{"compound": "amorphous InGaZnO4 (cooled at 270 K/ps)", "system": "In atom (bonded to 6 O at 2.07 to 2.55 Å), defect-free, quenched sample 3", "method": "HSE06 on r2SCAN geometries", "remark": "such values missed their lab check, which had only other elements; a learned potential made the glass; the sign means little, as η is near 1", "¹¹⁵In nuclear quadrupole coupling constant (C_Q) [MHz]": 266}
{"compound": "methylated a-SiO2 representing SiOCH, with surface densities of 2.8 nm⁻² for Si-CH3 and 1.4 nm⁻² for OH", "system": "reaction O-H* + SiH2I2 → O-SiH2I* + HI, 1.45 nm² slab cell, gas phase at 10 Pa", "method": "transition-state theory on rev-vdW-DF2//r2SCAN+rVV10", "remark": "this method missed its lab check on sticking probabilities; one patch of a glass that a learned potential made; the slab may have a lower form", "Arrhenius activation energy for reaction from the adsorbed state (250 °C) [eV]": 0.88, "log10 of the surface reaction rate constant relative to the adsorbed state, k in s⁻¹, T = 250 °C": 2.7, "log10 of the back-reaction rate constant in s⁻¹ at 250 °C": 0.8, "log10 of the reactive sticking coefficient at 250 °C": -10.0}
{"compound": "Si(001)-(2×1):Cl at an in-plane strain of +3.0%", "system": "reaction SiH4(g) + Cl* → H* + SiH3Cl(g) (exchange with a surface group; the two bonds swap partners) at a surface Si atom, 2.51 nm² surface cell", "method": "rev-vdW-DF2//r2SCAN+rVV10", "remark": "not checked against measurements", "energy barrier measured from the adsorbed state [eV]": 1.39, "ETS − E(separated reactants) [eV]": 1.27, "backward barrier from the adsorbed products [eV]": 1.32, "overall activation energy, largest rise from any state to a later one, with desorption included [eV]": 1.39}
{"compound": "amorphous HfO2 surface with an OH density of 6.7 nm⁻²", "system": "reaction O-H* + Hf(NMe2)4 → O-Hf(NMe2)3* + HNMe2 (Hf(NMe2)4 = tetrakis(dimethylamido)hafnium) at a full inhibitor layer of acetylacetone (enol) (bound by Hacac + OH* → C5H7O2* + H2O; 3.3 per nm²), 1.19 nm² slab cell, gas phase at 10 Pa", "method": "transition-state theory on HSE06-D3(BJ)//r2SCAN+rVV10", "remark": "not checked against measurements; a surface atom is drawn up, over an unknown barrier; from a constrained structure, not a true saddle; one patch of a glass that a learned potential made; the top may be a constrained point on the way into the layer; the true top may be higher; with estimated vibrations", "log10 of the net rate per site in s⁻¹ at 150 °C, for this reaction in the absence of competing ones": -24.7, "log10 of the net rate per site in s⁻¹ at 250 °C, for this reaction in the absence of competing ones": -21.0, "log10 of the net rate per site in s⁻¹ at 350 °C, for this reaction in the absence of competing ones": -18.5}